DFT results

[HSE06 ΔSCF on r2SCAN+rVV10 geometries] amorphous SiO2 with 4.1 OH per nm², N atom (bonded to 3 C; one of 2 alike) of intact adsorbed 1,3-dimethylimidazol-2-ylidene, coverage 0.69 per nm² (remark: not checked against measurements; one small patch, and a learned potential made the glass; the surface is metastable, as it has a lower form; at best metastable, as a reacted form is lower): core-level N 1s binding-energy shift (relative to N bonded to 3 C in gaseous IMe) = 1.44 eV
[r2SCAN+rVV10] SiH3(NMe2) adsorbed on hydroxylated rutile SnO2(110), with 4.7 terminal OH and 4.7 bridging OH per nm², coverage 0.78 per nm², intact (remark: not checked against measurements; depends on the slab's thickness): energy of adsorption, negative when adsorption is favorable = -0.66 eV